DFT results

When the gas-phase reaction Sn(NEt2)4 → Sn(NEt2)3 + NEt2 is calculated with a collision-limit estimate on ωB97M-V//PBE0-D3(BJ) (remark: not checked against measurements), the log10 of an upper bound on the high-pressure rate constant in s⁻¹ (200 °C) is -5.5, the log10 of an upper bound on the high-pressure rate constant in s⁻¹ (300 °C) is -0.9 and the log10 of an upper bound on the high-pressure rate constant in s⁻¹ (400 °C) is 2.4.
When a free-standing (001) slab of nonpolar orthorhombic (Pbcn) ZrO2 with 2 cation layers (indexed on a 5.0 × 5.6 × 5.2 Å cell, bare) is calculated with LDA on r2SCAN+rVV10 geometries (remark: not checked against measurements), the energy of the crystal that it was cut from relative to the bulk monoclinic (P21/c) phase is 198.1 meV per cation.
We ran r2SCAN with half a core hole on the mean spectrum of 8 random O atoms in a-In–Ga–Zn–O with cation ratio In:Ga:Zn = 1:3:2 (defect-free, quenched sample 2, 1 eV broadening, energy scale calibrated to ZnO's measured peak) (remark: such values missed their lab check; a learned potential made the glass) and found that its onset of the O K-edge absorption (where the cross-section reaches 0.25 Mb) is 532.44 eV, its centroid of the O K-edge absorption (over 528 to 548 eV) is 538.98 eV and its peak energy of the O K-edge absorption (the only peak) is 536.2 eV.
We ran r2SCAN meta-GGA on Si at the Σ7 (321)[-111] STGB of bcc Mo (substituting on the most open Mo site, one solute atom per 0.93 nm²) (remark: this method missed its lab check) and found that its segregation energy from a substitutional site in bulk Mo (negative if bound) is 0.04 eV.
When the Σ59 (7-13)[11-2] symmetric tilt grain boundary in fcc Cu is calculated with r2SCAN meta-GGA, the shortest Cu-Cu distance is 2.24 Å.
We ran optB88-vdW//rev-vdW-DF2 on the reaction Ni(CH3CH(CH2)CH3)(tmeda)Cl* + H* → Ni(tmeda)Cl* + CH3CH(CH3)CH3* on Al/Ni-terminated NiAl(110) (tmeda: tetramethylethylenediamine) (remark: the same calculation in rev-vdW-DF2 missed its lab check; further bonds break past the saddle) and found that its activation barrier from the separately adsorbed reactants is 0.82 eV.
When BC adsorbate on Al3Ta(110), Al-terminated is calculated with optB88-vdW//rev-vdW-DF2 (remark: the same calculation in rev-vdW-DF2 missed its lab check), the formation energy (against BH3(g), CH4(g) and H2(g)) is 1.54 eV.
When HF-induced Y–O bond scission in Y(OH)2(H2O)-OSi(OH)3 (a cluster representing yttrium silicate) in water (3 further explicit waters, etchant at 1 mol/L, a path on which the metal first binds the new group) is calculated with PBE0-D3(BJ)/SMD//B3LYP-D4 (remark: this method missed its lab check; the metal has fewer neighbors than in many solids, so may react far more easily than its film; the metal may hold too few waters; ωB97M-V's barriers on metals are below measured ones; forms with a further bridge, which can be much lower, were left out), the Gibbs energy barrier at 25 °C (largest rise from the reactants or any minimum reached first) is 37.0 kJ/mol and the log10 of the Eyring rate per bond in s⁻¹ (25 °C, 1 mol/L of etchant) is 6.3.
We ran r2SCAN meta-GGA on a Ga atom (bonded to 4 O; 2.82 Å from the defect) at an O vacancy holding two H (charge +2; as one H on metal and a hydroxyl; the missing O was bonded to 3 Ga; nearest metals Ga at 1.6 Å, Ga at 2.0 Å, Ga at 2.7 Å, Ga at 3.4 Å and Ga at 3.4 Å) in amorphous Ga-Zn oxide (Ga:Zn = 2:1) (remark: not checked against measurements; a learned potential made the glass; includes a lasting rearrangement of the glass; without the cell's charged background, about 0.2 eV higher per unit of positive charge; with the core hole its sign may differ) and found that its initial-state Ga 1s binding-energy shift (relative to its element's mean in the defect-free film) is 0.33 eV and its initial-state Ga 1s binding-energy shift (relative to the same atom without the defect) is 0.06 eV.
We ran rev-vdW-DF2//r2SCAN+rVV10 on the removal of one surface atom as TiF4(g) on hydroxylated anatase TiO2(001), with 4.7 terminal OH per nm², after adsorbing 4.7 HF per nm² (1.28 nm² cell) (remark: not checked against measurements; a rebuilt layer, which a real surface needn't reach; an upper bound) and found that its removal energy (at the easiest site found, with any ligands taken from the surface) is 3.06 eV.
When the polar Pca2₁ phase of ZrO2 with 6.25 cat.% Pb and compensating vacancies on 3.12% of O sites (stress-free, one quasi-random Zr30Pb2O62 cell, single domain, axis 1 the long one and 3 along the polarization as counted from fluorite) is calculated with r2SCAN+rVV10, the clamped-ion piezoelectric constant e33 is 0.65 C/m², the internal-strain part of the piezoelectric constant e33 is -2.10 C/m² and the clamped-ion elastic constant C33 is 395 GPa.
We ran ωB97M(2)//PBE0-D3(BJ) on the gas-phase reaction Zr(iBu)Cl3 → ZrHCl3 + Me2C=CH2 (remark: not checked against measurements) and found that its reaction enthalpy at 298 K is 128.9 kJ/mol.
We ran HSE06-D3(BJ)//r2SCAN+rVV10 on the etch step (*Si)2(*SiF)GeF + F(g) → (*Si)2GeF2 + *SiF• (F• breaking the Ge-Si dimer bond, from the Ge side) on Si0.5Ge0.5(100)-(2×1), with one F on each dimer atom (at a site where one Ge atom starts bonded to F at 1.74, Si at 2.40, Si at 2.41, Si at 2.46 Å, 1.22 nm² cell) (remark: this method missed its lab check on barriers; a barrierless path may exist; its electronic state is in doubt; one random arrangement of the alloy; semilocal DFT tends to lower or remove radicals' barriers) and found that its activation barrier (from the start of the path) is 0.17 eV, its transition-state energy (relative to the separated reactants) is -2.36 eV and its reverse barrier is 0.62 eV.
When an F atom (bonded to In of the surface; F-surface In 2.15 Å) of reacted ClF3 (split into ClF2O (with O from the slab, on In) and F (on In)) on amorphous InGaZnO4 with 6.9 OH per nm² (coverage 0.86 per nm²) is calculated with HSE06 ΔSCF on r2SCAN+rVV10 geometries (remark: not checked against measurements; one small patch, and a learned potential made the glass; the surface is metastable, as it has a lower form; other products may be lower), the core-level F 1s binding-energy shift (relative to F bonded to Cl in gaseous ClF3, the mean over its unlike such atoms) is -4.95 eV.
We ran B2GP-PLYP-D3(BJ)//ωB97X-D3(BJ) on the gas-phase dissociative electron attachment e⁻ + SnMe3(OH) → SnMe3 + OH⁻ (remark: not checked against measurements) and found that its thermochemical threshold energy at 0 K is 2.33 eV.
We ran RPBE on a coherent epitaxial Nb layer on clean TaC(100) (remark: the same calculation in r2SCAN+rVV10 missed its lab check on wetting) and found that its energy per atom to add monolayer 1 from the unstrained bulk metal (negative if it wets) is 0.53 eV, its change in surface energy from the first monolayer, against the bulk metal is 0.85 J/m² and its binding energy per atom of the first monolayer against free atoms (positive if bound) is 5.86 eV.